Simulation summary

Task: estimate the r²SCAN result for CdO₂Rb₂ (001) [Pbcn] (9.4 Å slab).
Answer: average nearest-neighbor distance 2.367 Å, height difference between the highest and lowest nuclei in the film 8.824 Å and minimum distance between any two atoms 2.029 Å

Q: What does r²SCAN give for C₂CrNb₂W (110) [P4mm] (4.4 Å slab)?
A: The average nearest-neighbor distance is 2.059 Å, the height difference between the highest and lowest nuclei in the film is 2.521 Å and the minimum distance between any two atoms is 1.945 Å.

Task: estimate the GGA-PBEsol result for CoFeGe₂Sc (100) [I-4m2] (7.7 Å slab) (remark: doubtful).
Answer: average nearest-neighbor distance 2.360 Å, height difference between the highest and lowest nuclei in the film 6.764 Å and minimum distance between any two atoms 2.260 Å

Q: What does r²SCAN give for the (110) surface of Ti3MoRh2 [P4/mmm] (6.6 Å film)?
A: The average nearest-neighbor distance is 2.613 Å, the height difference between the highest and lowest nuclei in the film is 4.457 Å and the minimum distance between any two atoms is 2.520 Å.

Q: What does r²SCAN give for AlGaLaPd (11-20) [R3m] (8.5 Å slab)?
A: The average nearest-neighbor distance is 2.672 Å, the height difference between the highest and lowest nuclei in the film is 6.514 Å and the minimum distance between any two atoms is 2.472 Å.

Q: What does HSE06 give for Ba₂O₂SeTeZn₂ (11-20) [P3m1] (10.5 Å slab)?
A: The average nearest-neighbor distance is 2.179 Å, the height difference between the highest and lowest nuclei in the film is 9.147 Å and the minimum distance between any two atoms is 1.837 Å.

Task: estimate the r²SCAN result for CuSbSe (010) [Pnma] (6.1 Å slab).
Answer: average nearest-neighbor distance 2.407 Å, height difference between the highest and lowest nuclei in the film 4.461 Å and minimum distance between any two atoms 2.282 Å

Q: What does GGA-PBEsol give for a (001) film of WMoIrAg (about 10 Å thick (on the ordered crystal's own axes), with Nb for the outermost Mo)?
A: The average nearest-neighbor distance is 2.725 Å, the geometric thickness (center to center of the outermost atoms) is 7.989 Å and the substituent–host NN distance in the slab is 2.713 Å.

Q: What does r²SCAN give for the (11-20) surface of ScMoO2 [R-3m] (4.5 Å film)?
A: The average nearest-neighbor distance is 2.032 Å, the height difference between the highest and lowest nuclei in the film is 3.068 Å and the minimum distance between any two atoms is 1.999 Å.

Q: What does GGA-PBEsol give for Al₂Co₃Ti (110) [P4/mmm] (4.1 Å slab)?
A: The average nearest-neighbor distance is 2.419 Å, the height difference between the highest and lowest nuclei in the film is 2.323 Å and the minimum distance between any two atoms is 2.384 Å.

Task: estimate the r²SCAN result for CaNbRh₂ (110) [P4/mmm] (11.1 Å slab).
Answer: average nearest-neighbor distance 2.720 Å, height difference between the highest and lowest nuclei in the film 10.01 Å and minimum distance between any two atoms 2.511 Å

Q: What does GGA-PBEsol give for AsNpTe (100) [P4/nmm] (6.1 Å slab)?
A: The average nearest-neighbor distance is 2.925 Å, the height difference between the highest and lowest nuclei in the film is 4.208 Å and the minimum distance between any two atoms is 2.764 Å.

Q: What does GGA-PBEsol give for the (110) surface of CrCo2Ge [Fm-3m] (6.0 Å film)?
A: The average nearest-neighbor distance is 2.378 Å, the height difference between the highest and lowest nuclei in the film is 4.173 Å and the minimum distance between any two atoms is 2.289 Å.

Q: What does GGA-PBEsol give for Ge₂Rh₂U (100) [P4/nmm] (6.2 Å slab) (remark: not the ground state)?
A: The average nearest-neighbor distance is 2.495 Å.

Q: What does r²SCAN give for AsCoNi (110) [F-43m] (7.6 Å slab)?
A: The average nearest-neighbor distance is 2.282 Å, the height difference between the highest and lowest nuclei in the film is 5.915 Å and the minimum distance between any two atoms is 2.251 Å.

Q: What does r²SCAN give for the (001) surface of ZrTa8Nb2 [C2/m] (14.3 Å film)?
A: The average nearest-neighbor distance is 2.789 Å, the height difference between the highest and lowest nuclei in the film is 13.26 Å and the minimum distance between any two atoms is 2.696 Å.